First-principles data

Formula, Space group, System, Method, Remark, Result
a 4-atom Ni cluster on monolayer 1T-HfS2, -, unreacted with the surface, r2SCAN+rVV10, this method missed its lab check, energy of the heaped or upright form less the flat-lying form 2.18 eV
rutile TiO2 supercell (8 formula units) with 1 Be and 2 Ta substituting for Ti atoms, -, "most stable ordering identified (Cm), optimized at zero stress", HSE06 on r2SCAN+rVV10 geometries, not checked against measurements; the rutile cell is partly reconstructed, computed band gap 4.01 eV
SiCl4* on tetragonal MoSi2(110) (Mo/Si termination), -, -, optB88-vdW//rev-vdW-DF2, the same calculation in rev-vdW-DF2 missed its lab check, "adsorption energy E_ads (negative = bound) -1.85 eV; formation energy referenced to gas-phase HCl, SiH4 and H2 -5.11 eV"
bare Ir(111), -, "ordered monolayer of the phosphonic acid C12H27O3P (R-PO(OH)2 → RPO3H* + ½ H2, R = dodecyl), 5.24 molecules per nm², 1 per cell", BEEF-vdW on rev-vdW-DF2 geometries, not checked against measurements, work function of the bare surface 5.72 eV
clean Si(001)-2×1, -, "gain peak (mostly the symmetric Si-H stretch of SiH2 bonded to Si) in the infrared difference spectrum (after less before, reacting groups only, field normal to the surface, 20 cm-1 line width) of the step Si2H6(g) → Si2H5* + H* (at the two atoms of one dimer (bare Si and bare Ge)), 2.4 nm² cell", r2SCAN+rVV10, "not checked against measurements; this method's intensities are noisy on Si and Ge, and weak ones by twofold or more; the product may have lower forms", "increase in I_IR per cell, reported as one line of the same peak amplitude 12 km/mol"
gas-phase dissociation Zn(NEtMe) → Zn + NEtMe, -, -, r2SCAN-D4//ωB97X-D3(BJ), not checked against measurements, bond dissociation energy at 0 K 0.46 eV
a-InGaZnO4 with a surface OH coverage of 6.9 per nm², -, "reaction [C4H9S]* + Ru(tmm)(CO)3 → [C4H9S]Ru(tmm)(CO)2* + CO (Ru(tmm)(CO)3 = tricarbonyl(trimethylenemethane)ruthenium) at a full inhibitor layer of butanethiol (bound by BuSH + OH* → C4H9S* + H2O; 5.2 per nm²), less one molecule per cell,, 1.16 nm² of surface per supercell", HSE06-D3(BJ)//r2SCAN+rVV10, not checked against measurements; one patch of a glass that a learned potential made; the separated products may be too high; the slab has a lower form, ΔE_rxn (separated reactants → separated products) 1.19 eV
C, Fd-3m, "Ge on C's site next to a vacancy of C, net spin 1 μB at charge +1 and 2 μB at charge 0", DFT-r2SCAN, such values missed their lab check, emission FWHM at 0 K for electron capture in charge state +1 0.15 eV
the reaction WF5* → WF4* + F* on W(110), -, -, harmonic transition-state theory on rev-vdW-DF2, this method missed its lab check on barriers; the saddle is mainly another motion than the bond's breaking, "200 °C forward rate constant, log10(k/s⁻¹) 9.2; 300 °C forward rate constant, log10(k/s⁻¹) 9.8; 400 °C forward rate constant, log10(k/s⁻¹) 10.1; log10 k_b (s⁻¹ per site, unit coverages) at 300 °C 4.5"
α-AlF3(01-12) at its fivefold site, -, "ligand transfer F* + AlCl3 → Cl* + AlFCl2, which hands Cl to a top Al atom (originally bonded to 5 F), 1.92 nm² cell", r2SCAN+rVV10, -, ΔZPE_ads (before reaction) 0.06 eV
a-InGaO (In:Ga = 1:1), -, "O atom (bonded to 2 In and 1 Ga; 3.34 Å from the defect) at an O vacancy holding one H (charge +1; as H on metal; the missing O was bonded to 3 In; nearest metals In at 2.0 Å, In at 2.1 Å, In at 2.5 Å, Ga at 3.2 Å and In at 3.5 Å)", DFT-r2SCAN, such values missed their lab check; a learned potential made the glass, ¹⁷O NMR quadrupolar coupling parameter C_Q 3.52 MHz; quadrupolar asymmetry parameter η_Q 0.27
the first transition state in the aqueous cleavage of the B-O bond of B(OH)2-OSi(OH)3 (a cluster model of borosilicate glass) by NH3, -, "3 further explicit waters, etchant at 1 mol/L, associative path; at this point: B-N forms", B3LYP-D4/C-PCM, -, B–O(leaving group) distance 1.375 Å; imaginary frequency (absolute value) 64 cm^-1; B-N distance (forming bond) 2.628 Å; angle between the incoming and leaving groups at the reaction center 92 degrees
SiBr2(CH3)2 adsorbate on Mo(110), -, -, rev-vdW-DF2, this method missed its lab check, "adsorption energy E_ads (negative = bound) -0.95 eV; ΔE_form (ref. CH4(g), SiH4(g), HBr(g), H2(g)) -2.31 eV"
adsorbate-free Cu (111) facet, -, "Cl atom (bonded to 3 Cu of the surface; one of 3 alike) of reacted AsCl3 (split into As (on Cu) and 3 × Cl (on Cu)), adsorption density 1.14 nm⁻²", RPBE ΔSCF on r2SCAN+rVV10 geometries, not checked against measurements; other products may be lower, "Cl 2p3/2 BE shift (after adding the work function of the surface without adsorbates, reference: Cl attached to As in AsCl3 vapor) -2.94 eV"
bare GaN(10-10) slab, -, "recoil ejection of N from the surface, kick 25° from the outward normal at a random open azimuth to the N atom, which has 3 N-Ga bonds to the surface and is outermost, 0.99 nm² cell at 0 K", DFT-r2SCAN, not checked against measurements, single-point removal energy of neutral N with no geometry optimization 6.89 eV
gas-phase DEA reaction HfOCl2 + e⁻ → HfOCl + Cl⁻, -, -, CCSD(T)//ωB97X-D3(BJ), not checked against measurements, reaction threshold energy from thermochemistry at 0 K 1.43 eV
VN, P-6m2, "Ru migration by the vacancy mechanism, on V's site, paired with a vacancy of V", RPBE on r2SCAN geometries, the same calculation in r2SCAN missed its lab check, extrinsic diffusion activation energy (fixed vacancy concentration) 2.26 eV
bare Ru(0001), -, "surface Ru atom (bonded to 9 Ru, and to O of the adsorbate; level with the adsorbate-free surface's top heavy atom; one of 2 alike) beside intact adsorbed SO2, coverage 0.99 per nm²", r2SCAN on r2SCAN+rVV10 geometries, -, ground-state partial charge on Ru from Bader analysis 0.21 e; Bader charge of Ru with the core hole (hole charge included) -0.10 e
rutile germanium dioxide, -, "vacancy–vacancy defect pair (Vac_O–Vac_Ge), charge -1, spin 1/2, about Cs symmetry, nucleus: Ge with 6 O at 1.87 to 1.90 Å, 1.9 Å from the atom with the most spin", DD-PBE0 on HSE06 geometries, the isotropic part lacks core polarization, isotropic ⁷³Ge hyperfine constant 11.5 MHz; ⁷³Ge axial hyperfine parameter b (defined by A∥ = a + 2b) 0.28 MHz
reaction N2H2⁺(g) → N2H⁺(g) + H(g), -, parent molecule: diazene, ωB97M-V//ωB97X-D3(BJ), not checked against measurements, energy of dissociation at 0 K 1.38 eV
calcium fluoride, Fm-3m, "fluorite, sheared on the (111) plane in the [11-2] direction, all other stresses relaxed to zero", DFT-r2SCAN, on a k-mesh that may miss the band edges; past the first instability in r2SCAN, computed bandgap under a shear strain of 17.5% 7.36 eV; computed bandgap under a shear strain of 21% 7.18 eV; computed bandgap under a shear strain of 24.5% 7.04 eV; computed bandgap under a shear strain of 25.4% 7.01 eV; computed bandgap under a shear strain of 26.2% 6.99 eV; computed bandgap under a shear strain of 27.1% 6.96 eV
one Sc atom on free-standing graphene with a divacancy whose 4 rim atoms are replaced by O, -, -, rev-vdW-DF2 on r2SCAN+rVV10 geometries, not checked against measurements; leaving the opening costs more, through-plane migration barrier across the sheet from the landing site 0.76 eV; penetration barrier through the sheet from the most stable site 1.24 eV
cyclo[C(CH2)CCHCHCH] adsorbed on Sc/Si-terminated ScSi(010) (axes c < a < b), -, -, optB88-vdW//rev-vdW-DF2, the same calculation in rev-vdW-DF2 missed its lab check, energy of formation from CH4(g) and H2(g) 5.47 eV
gas-phase reaction PdCp(allyl) + H2 → PdCpH + propene, -, -, r2SCAN-D4//PBE0-D3(BJ), not checked against measurements, ΔH_rxn at 298 K 133.7 kJ/mol
"TiN(111), with a full layer of O in the places of the next N, and H on one O in three", -, "O atom (bonded to 3 Ti of the surface) of adsorbed atomic O, coverage 1.08 per nm²", PBEsol ΔSCF on r2SCAN+rVV10 geometries, not checked against measurements; an idealized termination; a bond of the surface opens, "ΔBE(O 1s) vs. O bonded to 2 H in gas-phase H2O, after adding the work function Φ of the adsorbate-free surface -5.59 eV"
Hf vacancy on Al-terminated D022 Al3Hf(112), -, surface atoms displaced to the lowest-energy structure found in the as-cut cell, r2SCAN + transition-state theory with r2SCAN vibrations, "this method missed its lab check on pure metals' adatoms; may not be converged with the cell's size; an unusually large prefactor, for which the harmonic approximation is untested", "log₁₀(D_∥ / cm² s⁻¹) of the defect at 300 °C, parallel to [11-1] -41.5; log10 of the surface mass-transport diffusivity δD (cm³/s) at 100 °C along [11-1], stoichiometric crystal -75.4; log10 of the surface mass-transport diffusivity δD (cm³/s) at 300 °C along [11-1], stoichiometric crystal -51.2; log10 of the surface mass-transport diffusivity δD (cm³/s) at 400 °C along [11-1], stoichiometric crystal -44.5"
"Al/Zr-terminated D023 Al3Zr(110) with a flat, clean surface", -, primitive surface cell, PBEsol + Boltzmann transport, the same calculation in r2SCAN missed its lab check on pure metals, "surface diffuseness 1 − p (0 = fully specular) 0.371; Δρ·d per surface, thick-film limit, averaged over current directions 18.79 μΩ cm nm; Δρ·d per surface, thick-film limit, I ∥ [1-10] 14.42 μΩ cm nm; Δρ·d per surface, thick-film limit, I ∥ [001] 23.27 μΩ cm nm; unrelaxed 1 − p, with p the Fuchs specularity parameter (0 for specular reflection) 0.321; Δρ·d per surface, thick-film limit, p = 0 50.63 μΩ cm nm"
"Si0.5Ge0.5(100)-(2×1) surface, each dimer atom capped by one Cl", -, "etch step (*Si)SiCl3 → *SiCl + SiCl2(g) (SiCl2 leaving; once the site has reacted with 2 Cl2), periodic surface cell, 1.22 nm² in area", rev-vdW-DF2//r2SCAN+rVV10, not checked against measurements; includes the strain of a crowded layer; one random arrangement of the alloy, "E_rxn to the separated products, best site found 0.51 eV; reaction energy to the adsorbed products, before desorption 0.44 eV"
non-crystalline In–Ga–Zn oxide with [In]:[Ga]:[Zn] = 1:2:1, -, "In atom (neighbours O at 2.08, 2.14, 2.19, 2.21 and 2.35 Å; nearest metal Ga at 2.98 Å; 2.35 Å from the defect) at an O vacancy (charge +1; the missing O was bonded to 1 In, 2 Ga and 1 Zn; nearest metals Ga at 1.9 Å, Zn at 2.0 Å, In at 2.3 Å, Ga at 2.5 Å and Ga at 3.1 Å)", LAK on r2SCAN geometries, not checked against measurements; a learned potential made the glass; the isotropic part lacks core polarization; this form is never the stable one in HSE06, isotropic part of the ¹¹⁵In hyperfine tensor 374 MHz; smallest-magnitude principal value of the ¹¹⁵In hyperfine tensor 357 MHz; A_mid(¹¹⁵In) (hyperfine principal value of intermediate magnitude) 358 MHz; principal hyperfine parameter A_ii of ¹¹⁵In (largest in magnitude) 406 MHz
a-SiO2 with a surface OH coverage of 4.1 per nm², -, "reaction O-H* + HfCpCl3 → O-Hf(C5H5)Cl2* + HCl (HfCpCl3 = trichloro(cyclopentadienyl)hafnium) at a full inhibitor layer of (dimethylamino)trimethylsilane (bound by SiMe3(NMe2) + H* → SiC3H9* + C2H7N; 2.8 per nm²), less one molecule per cell,, 1.45 nm² surface unit cell, gas-phase pressure of 10 Pa", transition-state theory on rev-vdW-DF2//r2SCAN+rVV10, not checked against measurements; one patch of a glass that a learned potential made; the slab has a lower form; with estimated vibrations, "Arrhenius activation energy of the reaction from the adsorbed state at 250 °C 0.69 eV; common logarithm of the forward reaction rate coefficient (per second, from the adsorbed state) at 250 °C 5.3; log k_b (base 10, backward reaction, s⁻¹) at 250 °C 10.0; log10 of the fraction of impinging molecules that react at 250 °C -7.0"
LaRu4B4, P42/n, r2SCAN structure, r2SCAN with spin–orbit coupling, -, "ρ₀λ product along a (constant mean free path approximation) 22.2 ×10⁻¹⁶ Ω m²; ρ₀λ product along c (constant mean free path approximation) 14.3 ×10⁻¹⁶ Ω m²; ρλ product (constant mean free path, from the direction-averaged conductivity) 18.7 ×10⁻¹⁶ Ω m²"
"Nb single atom on pristine 1T-phase SnS2 monolayer, free-standing", -, -, rev-vdW-DF2 on r2SCAN+rVV10 geometries, the same calculation in r2SCAN+rVV10 missed its lab check; may not be converged, "E_sheet + E_free atom − E_sheet+atom at the most stable site 8.59 eV; ΔE_TS for atom permeation, referenced to the gas-phase atom -4.98 eV"